GaN(10-10) with one NH2 on each top Ga and one H on each top N, after adsorption of 8.1 HCl per nm², 0.99 nm² slab cell by HSE06//r²SCAN+rVV10 => E_VBM − E_vac for the upper half of the slab -7.30 eV, LUMO level of the upper half of the slab relative to vacuum -3.93 eV
rearranged form of fluorinated α-Al2O3(1-102), with terminal F and bridging F, after replacing 0.8 O per nm² by 2 F each, 1.22 nm² slab cell by HSE06//r²SCAN+rVV10 (remark: a rebuilt layer, which a real surface needn't reach) => E_VBM − E_vac for the upper half of the slab -10.12 eV, LUMO level of the upper half of the slab relative to vacuum -2.88 eV